compound; space group; case; theory; remark; bulk modulus [GPa]; experimental value
TaWS2Se2; P-6m2; -; PBE+D3(BJ); -; 59; -
B2 TiRu; -; -; GGA-PBE; -; 217; -
isoferroplatinum (Pt₃Fe); -; -; PW91; not the ground state; 223; -
HfZrTi₄N₆; P3m1; -; PET-OMat-S (machine-learned potential); -; 254; -
Hf₂NbNiSi₄; Pm; -; PET-OMat-S (machine-learned potential); -; 126; -
CoPtNi₆; P4/mmm; -; MACE-MPA-0 (machine-learned potential); -; 222; -
ruthenium diselenide; Pnnm; using the FeSe₂ cell parameters; GGA-PBEsol; -; 261; -
antimony triiodide; P-31m; -; PBE+D3(BJ); -; 11; -
tantalum arsenide; I4₁md; using the MoAs cell parameters; SevenNet-0 (machine-learned potential); -; 218; -
Mg₃Pb₃S₅Se; P3m1; -; PET-OMAD-S (machine-learned potential); -; 62; -
indium arsenide; Immm; -; GGA-PBEsol; -; 72; InAs (cubic, F-43m): bulk modulus 58 GPa
WPtPd2Si4; Pm; -; PET-OMat-S (machine-learned potential); -; 159; -
silver nitrate; R-3c; -; MACE-MPA-0 (machine-learned potential); doubtful: it relaxed to a cell whose proportions differ from the given one's by over 8%; 31; AgNO3 (Pbca): bulk modulus 28.8 GPa
Ca₂ScNbO₆; Pmm2; -; GGA-PBEsol; -; 110; -
ZnSO4; F-43m; -; GGA-PBEsol; -; 78; -
CdSnS₂; R3m; -; PET-OMAD-S+D3(BJ) (machine-learned potential); -; 33; -